Simulation summary

Compound & Space group & Theory & Result & experiment \\
\hline
Hf$_{3}$B$_{4}$As & P$\bar{6}$m2, no. 187 & r²SCAN & G 144 GPa; E 354 GPa & - \\
KNdRu4As4 & C2/m & r²SCAN & heat of formation -0.6 eV atom⁻¹ & - \\
Th(BH4)4 & I422 & r²SCAN+rVV10 & theoretical minimum direct band gap 4.12 eV & - \\
tin tetrafluoride & I4/mmm, no. 139 & PBE & calculated density 4.24 g/cc; decomposition energy ΔE$_{d}$ (compound minus competing phases) -423 meV per atom; cohesive energy per atom 3.92 eV atom⁻¹ & density 4.78 g/cm³ (tetragonal), cohesive energy 3.69 eV per atom (heats of formation) \\
CaMn3V4O12 & Im-3 & r²SCAN & heat of formation -2.6 eV atom⁻¹ & - \\
V$_{2}$(BO$_{3}$)(CO$_{3}$) & R32, no. 155 & PBE & calculated density 3.84 g/cc; decomposition energy ΔE$_{d}$ (compound minus competing phases) 204 meV per atom; cohesive energy per atom 6.28 eV atom⁻¹; Fermi-level density of states 0.41 per eV per atom & - \\
lithium metaphosphate & C2/c, no. 15 & DD-r²SCANH & theoretical energy band gap 10.7 eV & - \\
MnBO3 & Pnma & PBEsol & net magnetization 0.0 μB/atom & - \\
strontium lanthanum copper oxide SrLa$_{3}$Cu$_{4}$O$_{12}$ & Im$\bar{3}$, no. 204 & r²SCAN & net magnetization 0.0 μB/atom & - \\
Na4Cu2S3 & C2/m & HSE06 & theoretical energy band gap 2.5 eV & - \\
potassium gold antimonide KAuSb & P6$_{3}$/mmc, no. 194 & r²SCAN+rVV10 & heat of formation -0.4 eV atom⁻¹ & - \\
Si$_{4}$H & Cmce, no. 64 & PBE & net magnetization 0.0 μB/atom & - \\
cesium vanadium selenide Cs$_{3}$VSe$_{4}$ & I$\bar{4}$3m, no. 217 & PBE & theoretical minimum direct band gap 1.42 eV & - \\
Ir-Zn compound IrZn & P6$_{3}$/mmc, no. 194 & r²SCAN & G 90 GPa; E 240 GPa & - \\
potassium yttrium telluride KYTe$_{2}$ & P6$_{3}$/mmc, no. 194 & HSE06 & theoretical minimum direct band gap 2.83 eV & - \\
cesium gold sulfide CsAuS$_{3}$ & P2$_{1}$/m, no. 11 & PBEsol & mean atomic volume 28 Å^3/atom & - \\